First-principles data

Crystal & Space group & Method & Result \\
\hline
C9H12N4O3 & P-1, no. 2 & DFT-HSE06 & calculated E_gap 5.2 eV \\
TiNi9Al2 & P4/mmm & DFT-r2SCAN & free-carrier plasma frequency 2.87 eV; Fermi-surface rms average of v_F 2.32 ×10⁵ m/s; electrical resistivity times electron MFP 18.0 ×10⁻¹⁶ Ω m²; minimum plasma frequency 2.55 eV; maximum plasma frequency 3.01 eV; ρ × λ (best axis) 16.1 ×10⁻¹⁶ Ω m² \\
MnNi2Zn & Fm-3m & DFT-r2SCAN & reflectance trough wavelength 420 nm; reflectance at the local minimum of the reflection spectrum 38 % \\
Cs3Mg2PuBr9 & P-3m1, no. 164 & r2SCAN+U & number of 4p electrons per bromine atom in filled states 5.6; occupied Br 4p band centre relative to the VBM -5.03 eV \\